Compound  Space group  Case  Functional  Result
VCuAl2  P4/mmm  on the lattice of VPtAl2  SCAN  density of states within about 0.2 eV of the Fermi level 0.389 states/eV per atom; mean Fermi velocity 3.979 10⁵ m/s
EuLaPo2  No. 123  -  HSE  density of states within about 0.4 eV of the Fermi level 0.349 states/eV per atom; spin polarisation near the Fermi level 3.66 %; largest spin moment on one atom 6.994 μB
Ca4Sn3As5  Cm  -  BEEF-vdW  density of states within about 0.4 eV of the Fermi level 0.369 states/eV per atom
Ga4PAsSb2  No. 160  -  r2SCAN+rVV10  volume 25 Å³/atom